DFT results

According to r2SCAN ΔSCF on r2SCAN+rVV10 geometries, a Sb atom (in C8H24GeO2SbSi2; bonded to Ge and 2 Si) of the adsorbed product of the step O-Ge(OMe)3* + Sb(SiMe3)3 → O-Ge(OMe)2(Sb(SiMe3)2)* + SiMe3(OMe) (earlier: Ge(OMe)4 binds at O-H and loses OMe as MeOH) on α-cristobalite SiO$_2$(101) surface with 4.9 single silanol groups per nm² (coverage 0.61 per nm²) (remark: not checked against measurements; the product may have lower forms; less sure, as electrons probably drifted into a level that the hole pulls down) has a core-level Sb 3d5/2 binding-energy shift (relative to Sb bonded to 3 Si in gaseous Sb(SiMe3)3) of 1.06 eV and a final-state (screening) part of the Sb 3d5/2 shift (relative to Sb bonded to 3 Si in gaseous Sb(SiMe3)3) of -0.55 eV.